DFT results

formula; case; theory; remark; result
bare W(110) surface; "reaction HfCl4 → HfCl3* + Cl* at a full inhibitor layer of imidazole (bound by imidazole → C3H3N2* + ½ H2; 6.1 per nm²), less one molecule per cell,, 1.48 nm² surface unit cell"; r²SCAN+rVV10; "not checked against measurements; an unconfirmed saddle; the inhibitors move aside, over an unknown barrier"; "transition-state energy relative to the separated reactants -1.30 eV; activation energy Ea referenced to the adsorbed state 0.16 eV; ΔETS, inhibited minus uninhibited surface, each at its best site 1.72 eV"
bare Cu(111) surface; "reaction [C6H6N]* + HfCp2Me2 → Me* + [C6H6N]Hf(C5H5)2Me (HfCp2Me2 = bis(cyclopentadienyl)dimethylhafnium) at a full inhibitor layer of aniline (bound by aniline → C6H6N* + ½ H2; 5.4 per nm²), 1.48 nm² surface unit cell"; r²SCAN+rVV10; "not checked against measurements; a higher saddle may lie on the way; a surface atom is drawn up, over an unknown barrier; an inhibitor lifts off the surface, over an unknown barrier; includes a rearrangement of the surface; the top may be a constrained point on the way into the layer"; transition-state energy relative to the separated reactants 1.71 eV
bare Ru(0001); "reaction HfCl4 → HfCl3* + Cl* at a full inhibitor layer of octylphosphonic acid (bound by OctPO3H2 → PC8H18O3* + ½ H2; 5.7 per nm²), 1.57 nm² cell"; r²SCAN+rVV10; "not checked against measurements; from a constrained structure, not a true saddle; includes a rearrangement of the surface"; "transition-state energy relative to the separated reactants 3.01 eV; activation energy Ea referenced to the adsorbed state 3.42 eV; ΔETS, inhibited minus uninhibited surface, each at its best site 5.82 eV"
bare Mo(110) surface; "reaction [C6H12BO2]* + MoCl5 → Cl* + [C6H12BO2]MoCl4* at a full inhibitor layer of pinacolborane (bound by HBpin → BC6H12O2* + ½ H2; 2.6 per nm²), 1.54 nm² surface unit cell"; rev-vdW-DF2//r²SCAN+rVV10; "not checked against measurements; the top is only an upper limit; the top may be a constrained point on the way into the layer"; transition-state energy relative to the separated reactants -0.46 eV
TiN (100), bare; "reaction [CH3O]* + Ru(chd)(CO)3 → [CH3O]Ru(chd)(CO)2* + CO (Ru(chd)(CO)3 = tricarbonyl(1,3-cyclohexadiene)ruthenium) at a full inhibitor layer of trimethoxy(propyl)silane (bound by Si(nPr)(OMe)3 → SiC5H13O2* + CH3O*; 1.7 per nm²), less one molecule per cell,, 1.78 nm² surface unit cell"; r²SCAN+rVV10; "not checked against measurements; a spectator ligand has slipped on or left its metal"; "transition-state energy relative to the separated reactants 1.87 eV; activation energy Ea referenced to the adsorbed state 2.94 eV; ΔE_rxn (separated reactants → adsorbed products) 1.35 eV; net reaction energy with reactants and products at infinite separation 1.49 eV"
amorphous SiO2 with 4.1 OH/nm²; "reaction O-H* + Mo(MeCp)(CO)2(NO) → O-Mo(CO)2(NO)* + MeCpH (Mo(MeCp)(CO)2(NO) = dicarbonyl(methylcyclopentadienyl)(nitrosyl)molybdenum) at a full inhibitor layer of (dimethylamino)trimethylsilane (bound by SiMe3(NMe2) + H* → SiC3H9* + C2H7N; 2.8 per nm²), less one molecule per cell,, 1.45 nm² surface unit cell"; ωB97M-V//r²SCAN+rVV10; "not checked against measurements; from a constrained structure, not a true saddle; one patch of a glass that a learned potential made; the slab has a lower form"; "transition-state energy relative to the separated reactants 0.50 eV; activation energy Ea referenced to the adsorbed state 1.29 eV; ΔETS, inhibited minus uninhibited surface, each at its best site -0.23 eV"
amorphous HfO2 with 6.7 OH/nm²; "reaction O-H* + Hf(NMe2)4 → O-Hf(NMe2)3* + HNMe2 (Hf(NMe2)4 = tetrakis(dimethylamido)hafnium) at a full inhibitor layer of octylphosphonic acid (bound by OctPO3H2 + OH* → PC8H17O3* + H* + H2O; 5.0 per nm²), less one molecule per cell,, 1.19 nm² surface unit cell"; r²SCAN+rVV10; "not checked against measurements; from a constrained structure, not a true saddle; one patch of a glass that a learned potential made; the reference layer relaxed to a lower form"; "transition-state energy relative to the separated reactants 4.64 eV; activation energy Ea referenced to the adsorbed state 5.37 eV; ΔETS, inhibited minus uninhibited surface, each at its best site 6.69 eV"
native oxide of Co metal (wurtzite CoO(0001) model, 5.7 bridging OH groups per nm²); "reaction O-H* + Ru(tmm)(CO)3 → O-Ru(CO)3(tmm·H)* (Ru(tmm)(CO)3 = tricarbonyl(trimethylenemethane)ruthenium) at a full inhibitor layer of (dimethylamino)trimethylsilane (bound by SiMe3(NMe2) + H* → SiC3H9* + C2H7N; 2.8 per nm²), 1.40 nm² surface unit cell"; rev-vdW-DF2//r²SCAN+rVV10; "not checked against measurements; from a constrained structure, not a true saddle; this method nearly closes the oxide's gap"; "transition-state energy relative to the separated reactants 4.51 eV; activation energy Ea referenced to the adsorbed state 4.84 eV; ΔETS, inhibited minus uninhibited surface, each at its best site 4.07 eV"
bare TaN(100), cubic phase, distorted; "reaction Hf(NMe2)4 → Hf(NMe2)3* + NMe2* (Hf(NMe2)4 = tetrakis(dimethylamido)hafnium) at a full inhibitor layer of 3-hexyne (bound by hexyne → C6H9* + ½ H2; 3.2 per nm²), less one molecule per cell,, 1.54 nm² surface unit cell"; r²SCAN+rVV10; "not checked against measurements; from a constrained structure, not a true saddle; its electronic state is in doubt; the ideal slab's distortion is peculiar to this cell"; "transition-state energy relative to the separated reactants 0.29 eV; activation energy Ea referenced to the adsorbed state 1.41 eV; ΔETS, inhibited minus uninhibited surface, each at its best site 3.63 eV"
clean WC(0001) (W-terminated); "reaction Ru(tmm)(CO)3 → Ru(tmm)(CO)2* + CO* (Ru(tmm)(CO)3 = tricarbonyl(trimethylenemethane)ruthenium) at a full inhibitor layer of (dimethylamino)trimethylsilane (bound by SiMe3(NMe2) → SiC4H12N* + CH3*; 1.1 per nm²), 0.88 nm² surface unit cell"; optB88-vdW//r²SCAN+rVV10; not checked against measurements; "transition-state energy relative to the separated reactants -2.98 eV; activation energy Ea referenced to the adsorbed state 0.16 eV; ΔETS, inhibited minus uninhibited surface, each at its best site 2.25 eV; ΔE_rxn (separated reactants → adsorbed products) -3.34 eV"
hydroxylated wurtzite ZnO(0001), with 5.6 bridging OH per nm²; "reaction Hf(NMe2)4 → Hf(NMe2)3* + NMe2* (Hf(NMe2)4 = tetrakis(dimethylamido)hafnium) at a full inhibitor layer of aniline (bound by aniline + OH* → C6H6N* + H2O; 4.9 per nm²), 1.44 nm² cell"; optB88-vdW//r²SCAN+rVV10; "not checked against measurements; from a constrained structure, not a true saddle; the polar slab has an unscreened field"; "transition-state energy relative to the separated reactants 7.42 eV; activation energy Ea referenced to the adsorbed state 8.30 eV; ΔETS, inhibited minus uninhibited surface, each at its best site 10.31 eV"